Task: estimate the LDA result for Tl4MnSnF12 (R-3m) (at 2 GPa).
Answer: net spin moment 0.17 μB/atom

Task: estimate the rev-vdW-DF2 result for V₃ZrS₃Se₅ (Cm).
Answer: net spin moment 0.20 μB/atom

Q: What does r2SCAN give for Mn₄Pt₂LiCu (C222)?
A: The net spin moment is 0.01 μB/atom.

Task: estimate the r2SCAN+rVV10 result for Cs2NiRhS4 (P2/c) (-1% uniaxial strain along [010]).
Answer: net spin moment 0.12 μB/atom

Q: What does DD-PBE0 give for C₈H₃₂B₆CrO₂ (P2₁/c) (at 6 gigapascals) (remark: not the ground state; doubtful: the run may have ended in a false, metastable or unconverged electronic or spin state)?
A: The net spin moment is 0.04 μB/atom.

Q: What does PBEsol give for Mg₂NiO₃ (P-3m1)?
A: The net spin moment is 0.33 μB/atom.

Task: estimate the HSE06+D3(BJ) result for C₈H₂₀AsLiO₄ (C2/c) (at 9 gigapascals).
Answer: net spin moment 0.06 μB/atom

Q: What does PBEsol give for Sc₂MnCuC (P4/mmm) (remark: not the ground state)?
A: The net spin moment is 0.26 μB/atom.

Q: What does PBEsol give for Mo2Re2S3Te5 (P3m1)?
A: The net spin moment is 0.02 μB/atom.

Q: What does r2SCAN+SOC give for TiTaNbCo (F-43m) (at the lattice parameters of TiTaMoCo)?
A: The net spin moment is 0.10 μB/atom.

Q: What does rev-vdW-DF2 give for GdInCl6 (C2/c)?
A: The net spin moment is 0.88 μB/atom.

Task: estimate the vdW-DF-cx result for Pd₅Ni₂Sb (I4/mmm).
Answer: net spin moment 0.16 μB/atom

Q: What does rMS-RPBEl give for LuNdO₂ (R-3m) (at the lattice parameters of GdNdO₂)?
A: The net spin moment is 1.00 μB/atom.

Q: What does r2SCAN-L give for CrMoPt6 (P-6m2)?
A: The net spin moment is 0.39 μB/atom.

Q: What does HLE17 give for V₂Bi₅O₁₂ (C2/m) (ferromagnetic configuration)?
A: The net spin moment is 0.05 μB/atom.

Q: What does HSE06+D3(BJ) give for Cu₂MoCl₆ (R-3) (-1.5% (0001) biaxial strain)?
A: The net spin moment is 0.22 μB/atom.

Q: What does PBEsol+SOC give for alpha-O (C2/m) (at 4.5 GPa)?
A: The net spin moment is 1.00 μB/atom.

Q: What does PBEsol give for BaMoAsO₆ (P-31m)?
A: The net spin moment is 0.11 μB/atom.

Q: What does PBEsol give for AuNiCo6In4 (P3m1)?
A: The net spin moment is 0.62 μB/atom.

Q: What does optB88-vdW give for Pd₆MnNiS₈ (P2/m)?
A: The net spin moment is 0.23 μB/atom.

Q: What does PBEsol give for CoAu4Cu3 (P3m1)?
A: The net spin moment is 0.21 μB/atom.

Task: estimate the r2SCAN+rVV10 result for CoPt₃Ni₄ (C2/m).
Answer: net spin moment 0.76 μB/atom

In experiments on CoPd (Fm-3m) at ambient pressure, the saturation moment per atom is 1.16 μB (extrapolated to 0 K and infinite field, magnetic induction).
Q: What does r2SCAN-L give for CoPd (R-3m) (at 9 gigapascals)?
A: The net spin moment is 1.06 μB/atom.

Q: What does WC give for Co₂GaGe (Fm-3m) (+2.25% strain along the [111] axis, no transverse cell relaxation)?
A: The net spin moment is 0.29 μB/atom.

Task: estimate the PBEsol result for CrTiNbN₃ (P3m1) (+2.25% (10-10) biaxial strain).
Answer: net spin moment 0.39 μB/atom

Task: estimate the rev-vdW-DF2 result for Pd₂Co₃In₃ (P-62m).
Answer: net spin moment 0.51 μB/atom

Q: What does r2SCAN give for CrCo₂Ge (P4/mmm) (+0.8% (110) biaxial strain)?
A: The net spin moment is 1.00 μB/atom.

Task: estimate the r2SCAN result for Ti₂NiF₉ (P-3m1).
Answer: net spin moment 0.25 μB/atom

Q: What does rev-vdW-DF2+SOC give for 1T-VTe₂?
A: The net spin moment is 0.26 μB/atom.

Task: estimate the r2SCAN result for FeNi9Cu2 (P4/mmm) (+2.4% uniaxial strain along [001]).
Answer: net spin moment 0.72 μB/atom

Q: What does r2SCAN give for TiNbO₄ (I-4m2)?
A: The net spin moment is 0.13 μB/atom.

Task: estimate the rev-vdW-DF2+U result for C14H10Cl4FeO2S7 (P-1).
Answer: net spin moment 0.13 μB/atom